Computed values

## Pt3PdSr2Si4 [P-4m2, tetragonal]
DFT-r2SCAN results
resistivity times mean free path along worst axis: 45.1 ×10⁻¹⁶ Ω m²

## Ga2Cu2Hf [I4/mmm, tetragonal]
DFT-r2SCAN results
resistivity times mean free path along worst axis: 13.2 ×10⁻¹⁶ Ω m²

## Ni5Zn [Cmmm]
DFT-r2SCAN results
resistivity times mean free path along worst axis: 9.30 ×10⁻¹⁶ Ω m²
spin polarisation of current: 61 %

## ZnPt2Pa [R-3m, rhombohedral]
DFT-r2SCAN results
resistivity times mean free path along worst axis: 17.4 ×10⁻¹⁶ Ω m²

## PtNi2Zr [P4/mmm, tetragonal]
DFT-r2SCAN results
resistivity times mean free path along worst axis: 74.3 ×10⁻¹⁶ Ω m²

## PtYAsO [P4/nmm, tetragonal]
DFT-r2SCAN results
resistivity times mean free path along worst axis: 414 ×10⁻¹⁶ Ω m²

## In4Ag4Sr3 [Immm, orthorhombic]
DFT-r2SCAN results
resistivity times mean free path along worst axis: 26.1 ×10⁻¹⁶ Ω m²

## PtCuSe4 [C2/m, monoclinic]
r²SCAN+rVV10 results
resistivity times mean free path along worst axis: 31.6 ×10⁻¹⁶ Ω m²

## ordered Hf0.0625Zr0.875Ti0.0625 [Amm2, orthorhombic]
DFT-r2SCAN results
resistivity times mean free path along worst axis: 30.8 ×10⁻¹⁶ Ω m²
spin polarisation of current: -3 %

## CaZnSn [Pnma]
DFT-r2SCAN results
resistivity times mean free path along worst axis: 65.1 ×10⁻¹⁶ Ω m²

## Cu6RhNi [P4/mmm, tetragonal]
DFT-r2SCAN results
resistivity times mean free path along worst axis: 8.78 ×10⁻¹⁶ Ω m²

## Mo6HoS8 [R-3, rhombohedral]
DFT-r2SCAN results
resistivity times mean free path along worst axis: 99.3 ×10⁻¹⁶ Ω m²

## Ba2Sr3Zn2 [Cmmm]
DFT-r2SCAN results
resistivity times mean free path along worst axis: 41.4 ×10⁻¹⁶ Ω m²

## Sr7Al3N2 [Cmmm]
DFT-r2SCAN results
resistivity times mean free path along worst axis: 51.4 ×10⁻¹⁶ Ω m²

## Al8Au4CaSi [P4mm, tetragonal]
DFT-r2SCAN results
resistivity times mean free path along worst axis: 36.2 ×10⁻¹⁶ Ω m²

## OsCo2Cr [Cmcm, orthorhombic]
DFT-r2SCAN results
resistivity times mean free path along worst axis: 21.8 ×10⁻¹⁶ Ω m²
spin polarisation of current: 24 %

## Ni10TbSi2 [P4/nmm, tetragonal]
DFT-r2SCAN results
resistivity times mean free path along worst axis: 18.4 ×10⁻¹⁶ Ω m²
spin polarisation of current: 33 %

## Ir3Zr2Mg [P4/mmm, tetragonal]
DFT-r2SCAN results
resistivity times mean free path along worst axis: 21.5 ×10⁻¹⁶ Ω m²

## AlPdTm [Pnma, orthorhombic]
DFT-r2SCAN results
resistivity times mean free path along worst axis: 26.3 ×10⁻¹⁶ Ω m²

## Ca2Au3Sn2 [R-3m]
DFT-r2SCAN results
resistivity times mean free path along worst axis: 34.0 ×10⁻¹⁶ Ω m²

## Bi2La6SbTe3 [C2/m, monoclinic]
r²SCAN+rVV10 results
resistivity times mean free path along worst axis: 27.0 ×10⁻¹⁶ Ω m²

## Rh3La4 [R-3m, rhombohedral]
DFT-r2SCAN results
resistivity times mean free path along worst axis: 37.7 ×10⁻¹⁶ Ω m²

## ordered CuGe0.5Si0.5Te2 [Fmm2, orthorhombic]
r²SCAN+rVV10 results
resistivity times mean free path along worst axis: 977 ×10⁻¹⁶ Ω m²

## Sn2ZnLa6 [P-62m, hexagonal]
DFT-r2SCAN results
resistivity times mean free path along worst axis: 43.1 ×10⁻¹⁶ Ω m²
spin polarisation of current: 23 %

## In4CuPt [P4/mmm, tetragonal]
DFT-r2SCAN results
resistivity times mean free path along worst axis: 13.1 ×10⁻¹⁶ Ω m²

## PdRhCa2 [P4/mmm, tetragonal]
DFT-r2SCAN results
resistivity times mean free path along worst axis: 17.1 ×10⁻¹⁶ Ω m²

## YIrPdSi2 [I-4m2]
DFT-r2SCAN results
resistivity times mean free path along worst axis: 18.3 ×10⁻¹⁶ Ω m²

## GaLaSr2O [P4/mmm, tetragonal]
r²SCAN+rVV10 results
resistivity times mean free path along worst axis: 137 ×10⁻¹⁶ Ω m²

## CuPtPdHf [I-4m2, tetragonal]
DFT-r2SCAN results
resistivity times mean free path along worst axis: 19.0 ×10⁻¹⁶ Ω m²

## Pd2HfIn [P4/mmm]
DFT-r2SCAN results
resistivity times mean free path along worst axis: 23.3 ×10⁻¹⁶ Ω m²

## Sn3Rh2CoMg3 [P-62m, hexagonal]
DFT-r2SCAN results
resistivity times mean free path along worst axis: 18.7 ×10⁻¹⁶ Ω m²
spin polarisation of current: 30 %

## Mg2Ag9Zn [P4/mmm]
DFT-r2SCAN results
resistivity times mean free path along worst axis: 9.56 ×10⁻¹⁶ Ω m²